Simulation summary

- baddeleyite-type HfO2, hafnium-site vanadium, charge 0, spin 1/2, about C1 symmetry, nucleus: O with 1 V at 1.88 Å and 2 Hf at 2.10 to 2.17 Å, 1.88 Å from the atom with the most spin: HSE06 isotropic ¹⁷O hyperfine constant A_iso 6.14 MHz, ¹⁷O anisotropic hfi parameter (A∥ − a)/2 -4.84 MHz, e²qQ/h for ¹⁷O -2.90 MHz, asymmetry parameter of the electric-field-gradient (EFG) tensor 0.44, Voronoi spin population of the atom -0.007 electrons, integrated s spin density inside the atomic PAW sphere -0.001 electrons